Calculated properties

Calculations on RhNaS2 (space group R-3m, rhombohedral) with HSE06 yield a calculated smallest direct band-gap energy Eg,dir of 2.25 eV.

Calculations on beta-beryllium oxide with PBEsol, Reuss's bound at 300 K yield a PBEsol-calculated K_Reuss at room temperature of 194 GPa. In the lab, BeO (P63mc) shows a bulk modulus of 228 GPa.

With r²SCAN, we obtain for weberite-type TaLa3O7 a B0 of 130 GPa.

With r²SCAN, we obtain for Al3Ga2Pt3Si (space group Imm2, orthorhombic) a total magnetic moment per atom of 0.00 μB per atom.

With r²SCAN, we obtain for PbAuNa2 (space group F-43m, cubic) a heat of formation of -0.29 eV per atom.

With r2SCAN+rVV10, we obtain for SrAu5 (space group P6/mmm) a total solar absorptance of a smooth, flat surface of 33 %, a LSPR quality factor −ε′/ε″ (λ = 633 nm) of 0.29, an optical reflectance for 633 nm light of 61 %, a daylight transmittance at a film thickness of 10 nm of 40 % and an absolute reflectance anisotropy between polarizations at 633 nm of 44 points.

With r2SCAN+rVV10, we obtain for SnPSeS2 (space group Pc, monoclinic) an average volume per atom of 24.3 Å³ per atom.

Calculations on SnBrF (space group P21/m, monoclinic) with optB86b-vdW yield a total magnetic moment per atom of 0.00 μB per atom.

Calculations on Ru2CsAs2 (space group I4/mmm, tetragonal) with phonons alone in r2SCAN, at 300 K yield a r2SCAN electron mean free path at room temperature of 6.8 nm.

Calculations on Cd5CuCa3 (space group P-3m1, trigonal) (wavelength: 300, thickness: 10) with PBEsol, from the optical spectrum yield a free-carrier plasma frequency ωp of 5.45 eV.

Calculations on PbIn4Ba6 (space group P4/mmm, tetragonal) with r²SCAN yield a mass density of 5.33 g/cm3, an energy above the convex hull of competing phases of 83 meV per atom, a cohesion energy of 2.78 eV per atom and a D(EF) of 0.70 per eV per atom.

With HSE06, we obtain for Rb3YF6 (space group I4/mmm) (remark: without LO-TO splitting) a top zone-centre optical mode of 481 cm^-1.

Calculations on YbHgPb (space group P63/mmc) with r²SCAN yield a total magnetic moment per atom of 0.00 μB per atom.

With Boltzmann equation in PET-MAD (on a structure that the potential relaxed and DFT didn't), we obtain for BaBe2N2 (space group I4/mcm) (temperature: 300) a phonon mean-free-path at a normalised accumulated thermal conductivity of 0.5 at room temperature (Peierls–Boltzmann equation, ML interatomic potential) of 14.4 nm.

With at 0 K, r2SCAN+rVV10, we obtain for Cs2SnI2Cl2 (space group Fmm2) a maximum clamped Pockels coefficient r^S of 88.60 pm/V, a clamped n³r along the optimal direction of 706.5 pm/V and a maximum ratio of clamped n³r to the dielectric constant in the field direction of 26.35 pm/V.

Calculations on HfO (space group Pm-3m) with r²SCAN yield a total magnetic moment per atom of 0.00 μB per atom.

Calculations on CaAl4O7 (space group C2/c) with the Bethe-Salpeter equation (on r2SCAN's bands, from G0W0's gap) yield a calculated E_opt (lowest bright exciton, QP gap from G0W0) of 6.60 eV.

Calculations on AlCa2AsO6 (space group P21/c, monoclinic) with r2SCAN, of the electrons alone, at long wavelengths yield an optical index n of 1.924 and a double refraction of 0.009.

With r2SCAN+rVV10, we obtain for CsScF3 (space group P63/mmc) a mass density of 4.26 g/cm3, an energy above the convex hull of competing phases of 223 meV per atom, a cohesion energy of 4.89 eV per atom and a D(EF) of 0.48 per eV per atom.

Calculations on GaGe3Si6 (space group I-4m2, tetragonal) with PBEsol, Reuss's bound at 300 K yield a PBEsol-calculated K_Reuss at room temperature of 78 GPa.

With r²SCAN, we obtain for Bi3LaO4S2 (space group Amm2, orthorhombic) a heat of formation of -1.64 eV per atom.

Calculations on Ga2Zn3NiHf3 (space group P-62m, hexagonal) with r²SCAN yield a total magnetic moment per atom of 0.00 μB per atom.

With r2SCAN+rVV10 with independent particles and r2SCAN+rVV10's gap, where absorption reaches 1 per μm, we obtain for HfK4Te3Cl2 (space group Cmcm, orthorhombic) (gap: own, wavelength: 589, thickness: 500) a photon energy at which the absorption coefficient reaches 1 μm⁻¹ of 0.73 eV.

Calculations on Nb2NdCsO7 (space group P4/mmm, tetragonal) with r²SCAN yield a heat of formation of -3.07 eV per atom.

With r2SCAN+rVV10, we obtain for CaGaAlAs2 (space group R3m) a Debye-averaged speed of sound of 3.57 km s⁻¹, a highest acoustic velocity v_max over all propagation directions of 6.00 km s⁻¹, a speed of the slowest acoustic mode in its slowest direction of 2.72 km s⁻¹, an acoustic impedance Z (polycrystal) of 22.7 MRayl and a minimum lattice thermal conductivity at room temperature (Cahill model) of 0.75 W/(m K).

Calculations on Al3ScO6 (space group P1, triclinic) with PBEsol yield a mass density of 2.68 g/cm3.

With r2SCAN, of the electrons alone, we obtain for thallium fluoride (TlF) (space group Cmcm, orthorhombic) a double refraction of 0.042 and an optical index n of 2.016. Measurements on TlF (Pbcm) find a refractive index of 2.055 (at 589 nm).

With r²SCAN, we obtain for Cs2Nb3Sn5I (space group R-3m) a heat of formation of -0.40 eV per atom.

With PBEsol, we obtain for Pd2YNaSb2 (space group P63/mmc, hexagonal) an average volume per atom of 20.6 Å³ per atom.

With r²SCAN, we obtain for Ba2TlBi (space group Cmcm) (no spin) a heat of formation of -0.74 eV per atom.

Calculations on ZrSiSb (space group Pnma, orthorhombic) with r²SCAN yield a heat of formation of -0.59 eV per atom.

With r2SCAN+rVV10, we obtain for CaY2Te3 (space group C2/m) a total magnetic moment per atom of 0.00 μB per atom.